{"compound": "WRu3O8", "space_group": "Pmmm", "method": "PBEsol", "electronic DOS in a window of about ±0.4 eV centered on the Fermi energy [states/eV per atom]": 0.732}
{"compound": "Re3WS4Se4", "space_group": "R3m", "method": "PBE+D3(BJ)", "electronic DOS in a window of about ±0.4 eV centered on the Fermi energy [states/eV per atom]": 0.386, "enthalpy of mixing ΔH_mix from the R3m end members WSSe and ReSSe [meV atom⁻¹]": -24.99}
{"compound": "ZrTi4N5", "space_group": "Immm", "system": "O substituting for N (site 1 of 3), 10% O", "method": "SCAN", "electronic DOS in a window of about ±0.4 eV centered on the Fermi energy [states/eV per atom]": 0.401}
{"compound": "TiNbCN", "space_group": "P4/mmm", "system": "neutral titanium vacancy (V_Ti), periodic cell with 32 atoms", "method": "PBEsol", "electronic DOS in a window of about ±0.4 eV centered on the Fermi energy [states/eV per atom]": 0.374}
{"compound": "AgCu5Sn2", "space_group": "Amm2", "system": "substitutional gold on the copper site (Au_Cu) (site 1 of 3), 20% Au doping", "method": "RPBE", "electronic DOS in a window of about ±0.4 eV centered on the Fermi energy [states/eV per atom]": 0.262}
{"compound": "Hf2Ta3Nb3C8", "space_group": "Cm", "system": "substitutional oxygen on the carbon site (O_C) (site 1 of 8), 12.5% O doping", "method": "r²SCAN", "electronic DOS in a window of about ±0.4 eV centered on the Fermi energy [states/eV per atom]": 0.282}
{"compound": "C15 HfZn2", "space_group": "Fd-3m", "method": "vdW-DF-cx", "remark": "doubtful", "electronic DOS in a window of about ±0.4 eV centered on the Fermi energy [states/eV per atom]": 0.886}
{"compound": "eta2-AlCu", "space_group": "C2/m", "system": "neutral Al vacancy (next to 6 Al and 6 Cu), 30-atom cell", "method": "LDA", "electronic DOS in a window of about ±0.4 eV centered on the Fermi energy [states/eV per atom]": 0.240}
{"compound": "PdNiSi", "space_group": "P-62m", "method": "WC", "electronic DOS in a window of about ±0.4 eV centered on the Fermi energy [states/eV per atom]": 0.279}
{"compound": "Ni2In3", "space_group": "P-3m1", "system": "substitutional lead on the indium site (Pb_In) (11-fold site), sublattice concentration 1/18", "method": "LDA", "electronic DOS in a window of about ±0.4 eV centered on the Fermi energy [states/eV per atom]": 0.338}
{"compound": "YSi2", "space_group": "P6/mmm", "system": "neutral C interstitial, 24-atom cell", "method": "PW91", "electronic DOS in a window of about ±0.4 eV centered on the Fermi energy [states/eV per atom]": 0.463}
{"compound": "La2NiZnSb4", "space_group": "P-4m2", "system": "neutral antisite antimony on the nickel sublattice (Sb_Ni), periodic cell with 32 atoms", "method": "r²SCAN", "electronic DOS in a window of about ±0.4 eV centered on the Fermi energy [states/eV per atom]": 0.365}
{"compound": "Hf6NiSb2", "space_group": "P31m", "method": "PBEsol", "electronic DOS in a window of about ±0.4 eV centered on the Fermi energy [states/eV per atom]": 0.645}
{"compound": "Ta2NbRu9", "space_group": "Cmmm", "method": "PW91", "electronic DOS in a window of about ±0.4 eV centered on the Fermi energy [states/eV per atom]": 1.114}
{"compound": "TaNbVN3", "space_group": "Amm2", "method": "r²SCAN", "electronic DOS in a window of about ±0.4 eV centered on the Fermi energy [states/eV per atom]": 0.127}
{"compound": "gray As", "space_group": "R-3m", "system": "neutral He interstitial, 32-atom cell", "method": "PBEsol", "electronic DOS in a window of about ±0.4 eV centered on the Fermi energy [states/eV per atom]": 0.144}